First-principles data

When the (001) surface of BaRhIn2 (Cmcm) (16.0 Å film) is calculated with PBEsol, the calculated band gap is 0.0 eV.
When the (010) surface of MnMo₂V₆ (C2/m, no. 12) (6.4-Å-thick slab) is calculated with r2SCAN+rVV10, the calculated band gap is 0.0 eV.
When the (100) surface of BaAg2SiSe2Te2 (C2) (11.0 Å film) is calculated with TASK (remark: doubtful: the cells may differ in a second way, such as a distortion that only some of them made, so their differences needn't come from the stated change), the calculated band gap is 2.2 eV.
We ran rMS-RPBEl on Rb2LiAs (Cmcm) and found that its calculated band gap is 1.2 eV.
We ran optB88-vdW on the (100) surface of Rh₂YZn₄ (P4₂/mnm, no. 136) (7.4-Å-thick slab) and found that its calculated band gap is 0.0 eV.
When ThCr2Si2-type GdIr₂Si₂ is calculated with HSE06 (remark: not the ground state), the calculated band gap is 0.0 eV.
When the (11-20) surface of AlB2-type B₂Hf (7.8-Å-thick slab) is calculated with r2SCAN, the calculated band gap is 0.0 eV. As measured, bulk B2Hf (P6/mmm) has a band gap of 0 eV (a metal, no gap).
We ran HISS on a sheet of Zr2Sn3S5Se5 (Cm) (2 layers) and found that its calculated band gap is 1.1 eV.
When AgAu₆Sn₈ (R-3, no. 148) is calculated with HISS, the calculated band gap is 0.0 eV.
We ran HISS on the (101) surface of CrNb₄Si₃ (I4/mcm, no. 140) (10.9-Å-thick slab) and found that its calculated band gap is 0.0 eV.
We ran HISS on a (100) thin film of AlCu₅Zn₂ (film thickness ca. 7 Å, Miller indices {110} in the underlying tetragonal lattice, Sn substitution at the outermost Al positions) and found that its calculated band gap is 0.0 eV.
When Ge₂PtZr₂ (C2/m, no. 12) is calculated with PBEsol, the calculated band gap is 0.0 eV.
When the (10-11) surface of D019 AlTi₃ (13.5-Å-thick slab) is calculated with HSE06, the calculated band gap is 0.0 eV. As measured, bulk AlTi3 (P63/mmc) has a band gap of 0 eV (metallic, no gap).
When the (110) surface of Mn2FeSn (F-43m) (8.4 Å film) is calculated with HSE06, the calculated band gap is 0.0 eV.
We ran HISS on a (110) thin film of GaMnNi₃ (approximately 8 Å thick, indexed in the unit cell of the ordered structure) and found that its calculated band gap is 0.0 eV.
We ran HSE06 on the (100) surface of CoRhTaZn (I-4m2, no. 119) (6.0-Å-thick slab) and found that its calculated band gap is 0.0 eV.
We ran HSE12s on the (001) surface of Fe2Pd6Ag (C2/m) (7.6 Å film) and found that its calculated band gap is 0.0 eV.
When a (110) film of BeSnSb2 (about 11 Å thick (on the ordered crystal's own axes), with Bi for the outermost Sb) is calculated with PBEsol, the calculated band gap is 0.0 eV.
When the (100) surface of AgAl3 (P4/nmm) (8.6 Å film) is calculated with TM, the calculated band gap is 0.0 eV.
We ran HSE03 on the (001) surface of YAgSe2 (P212121) (20.4 Å film) and found that its calculated band gap is 2.0 eV.
We ran r2SCAN+D3(BJ)-ATM on the (100) surface of Mg4PtCu (I422) (6.4 Å film) and found that its calculated band gap is 0.0 eV.
When the (110) surface of Nb4Mo (I4/m) (20.6 Å film) is calculated with LDA, the calculated band gap is 0.0 eV.
We ran HSE06 on LaMg₂Zn₂ (I4/mmm, no. 139) and found that its calculated band gap is 0.0 eV.
We ran r2SCAN+SOC on Hf₃Se₄ (C2/m, no. 12) and found that its calculated band gap is 0.0 eV.